{"compound": "Cd2Zn2Hg2S3Se3", "space_group": "Cm", "method": "r²SCAN+rVV10", "absorption edge at α = 10 μm⁻¹ [eV]": 2.416, "optical reflectivity at a wavelength of 589 nm [%]": 23.19, "refractive index at 589 nm": 2.817, "imaginary refractive index (589 nm)": 0.316, "refractive index at 193 nm": 1.934, "imaginary refractive index (193 nm)": 1.910}
{"compound": "YAu4", "space_group": "C2/m", "method": "PBEsol", "remark": "doubtful: it relaxed to a cell whose proportions differ from the given one's by over 8%", "mean atomic volume [Å³/atom]": 18.5}
{"compound": "Sc4C2SbP", "space_group": "P-6m2", "system": "neutral antimony interstitial, simulation box of 32 atoms", "method": "PBEsol", "DOS within ~0.4 eV of EF [states/eV per atom]": 0.234}
{"compound": "geikielite (MgTiO3)", "space_group": "R-3", "system": "(10-11) surface, 8.3 Å film", "method": "rigid-ion Morse (force field)", "γ_surf [J/m2]": 1.78}
{"compound": "Cd2Ge2PBi3", "space_group": "C2", "method": "AM05", "remark": "doubtful: it includes the strain energy of another functional's geometry", "formation enthalpy [eV per atom]": 0.15}
{"compound": "CeSb", "space_group": "Fm-3m", "system": "(110) surface, 6.6 Å film", "method": "PBEsol", "DOS within ~0.2 eV of EF [states/eV per atom]": 4.474, "spin polarization near EF [%]": 87.99, "largest on-site spin moment [μ_B]": 1.000}
{"compound": "Sc2Cu2Sn", "space_group": "Cmmm", "method": "rMS-RPBEl", "DOS within ~0.2 eV of EF [states/eV per atom]": 0.732}
{"compound": "BaRu2O6", "space_group": "Pbam", "system": "(100) facet, 12.0 Å thick", "method": "r2SCAN", "avg. NN distance rNN [Å]": 1.972, "extent of the slab's atomic coordinates along the surface normal [Å]": 11.06, "shortest interatomic distance [Å]": 1.818}
{"compound": "γ-GaSe", "method": "HSE06+D3", "a-axis lattice constant [Å]": 3.763, "unit-cell edge length c [Å]": 24.68, "experiment": "a = 3.755, c = 23.91 Å (γ (3R))"}
{"compound": "GaAl2N3", "space_group": "Cc", "method": "HSE06", "a-axis lattice constant [Å]": 5.399, "unit-cell parameter b [Å]": 9.352, "unit-cell edge length c [Å]": 5.400, "density ρ [g/cm3]": 4.282, "avg. NN distance rNN [Å]": 1.896, "cell angle beta (conventional cell) [°]": 109.5}
{"compound": "AlB3As4", "space_group": "R3m", "system": "(11-20) surface, 7.0 Å film", "method": "r²SCAN+SOC", "E_vac − E_CBM [eV]": 4.52}
{"compound": "Rb4GaI5", "space_group": "I4", "method": "MS-PBEl", "remark": "doubtful: it includes the strain energy of another functional's geometry", "formation enthalpy [eV per atom]": -1.34}
{"compound": "RhGaSe3", "system": "neutral Ga vacancy in a sheet, 20-atom cell, from the pure elements", "method": "SCAN", "remark": "doubtful: it includes the strain energy of another functional's geometry", "formation energy E_f [eV]": 2.87}
{"compound": "Ag5Al3", "space_group": "R3m", "system": "Ga substituting for Al (site 1 of 3), 1 in 12", "method": "LDA", "remark": "doubtful: it includes the strain energy of another functional's geometry", "substitutional energy [eV]": 0.12}
{"compound": "Li2CdGe", "space_group": "Fm-3m", "system": "(110) facet, 9.0 Å thick", "method": "LDA", "work function φ [eV]": 3.68}
{"compound": "CaIrB", "space_group": "C2/m", "system": "(100) facet, 10.5 Å thick", "method": "PET-OMAD-S (machine-learned potential)", "γ_surf [J/m2]": 1.94}
{"compound": "In6GaAlN8", "space_group": "Pm", "system": "neutral nitrogen interstitial, vs. pure elements, 32 atoms/cell", "method": "r2SCAN", "formation energy E_f [eV]": 2.55}
{"compound": "Fe13Co2Pt", "space_group": "P4/mmm", "system": "Ni substituting for Fe (site 4 of 4), 7.69% Ni", "method": "r2SCAN", "a-axis lattice constant [Å]": 5.749, "unit-cell edge length c [Å]": 5.769, "doped-site bond distance d_avg, averaged over the 8 nearest neighbours [Å]": 2.514, "atomic volume change ΔΩ/Ω0 [%]": 0.077}
{"compound": "NdRh2Ge2", "space_group": "I4/mmm", "system": "(100) surface, 4.1 Å film", "method": "r2SCAN", "net spin moment [μB/atom]": 0.74}
{"compound": "In5PAs2Sb2", "space_group": "Imm2", "system": "(100) facet, 8.8 Å thick", "method": "HSE06", "E_vac − E_CBM [eV]": 3.74}
{"compound": "Sn2AsTe", "space_group": "P-3m1", "system": "neutral vacancy on the tin sublattice (next to 6 Te), simulation box of 36 atoms", "method": "r2SCAN", "DOS within ~0.4 eV of EF [states/eV per atom]": 0.421}
{"compound": "Cs2N3Br", "space_group": "P4/mbm", "method": "PBEsol", "remark": "doubtful", "hole effective mass (harmonic mean over directions) [m₀]": 3.142}
{"compound": "Ba2Ag3Al4Sn", "space_group": "C222", "method": "MS1", "DOS within ~0.4 eV of EF [states/eV per atom]": 0.525}
{"compound": "VPtS4", "space_group": "C2/m", "system": "neutral sulfur-on-platinum antisite defect, vs. pure elements, 36 atoms/cell", "method": "SevenNet-l3i5 (machine-learned potential)", "remark": "doubtful: it includes the strain energy of another functional's geometry", "formation energy E_f [eV]": 2.22}
{"compound": "RhAu4", "space_group": "I4/m", "system": "(100) surface, 9.5 Å film", "method": "r2SCAN", "theoretical band gap [eV]": 0.00}
{"compound": "TiNb5W2Co4", "space_group": "I4/mmm", "method": "r²SCAN+rVV10", "remark": "doubtful: it includes the strain energy of another functional's geometry", "alloy formation enthalpy from the P4/mmm parent compounds Ti3WCo2 and Nb3WCo2 [meV/atom]": -11.53}
{"compound": "AuHf", "space_group": "P4/nmm", "system": "neutral interstitial hydrogen, simulation box of 32 atoms", "method": "r2SCAN", "displacement d_max of the most displaced host atom [Å]": 0.059}
{"compound": "Cs2AgAuBr5Cl", "space_group": "Fmm2", "method": "PBEsol", "mean atomic volume [Å³/atom]": 31.9}
{"compound": "Rh7Al", "space_group": "Fm-3m", "system": "neutral Rh vacancy (next to 12 Rh), 32-atom cell", "method": "HSE06", "DOS within ~0.4 eV of EF [states/eV per atom]": 0.641}
{"compound": "Ti4TaV3Si8", "space_group": "Pmm2", "system": "neutral vanadium-on-titanium antisite defect (site 4 of 4), simulation box of 32 atoms", "method": "r2SCAN", "DOS within ~0.4 eV of EF [states/eV per atom]": 0.582}
{"compound": "CaGaAl2", "space_group": "Pnma", "system": "(001) surface, 5.6 Å film", "method": "r2SCAN", "avg. NN distance rNN [Å]": 2.700, "extent of the slab's atomic coordinates along the surface normal [Å]": 3.979, "shortest interatomic distance [Å]": 2.537}
{"compound": "Cd4ZnS5", "space_group": "Imm2", "method": "PBEsol", "bulk modulus K [GPa]": 64}